crystal  case  functional  remark  reaction enthalpy at 298 K [eV]
reaction Ti(C6H6)2(g) + 14 H2(g) + 2 SiH4(g) → TiSi2(s) + 12 CH4(g)  -  ωB97M-V with measured sublimation enthalpies and rev-vdW-DF2's formation energy of the solid  this method missed its lab check  -14.40
reaction Co(Me-amd)2(g) + 4 Zn(C2H5)2(g) → Co(s) + 4 Zn(g) + 10 C2H4(g) + 4 HCN(g) + 7 H2(g)  Me-amd: N,N'-dimethylacetamidinate  ωB97M-V with measured sublimation enthalpies  this method missed its lab check  13.55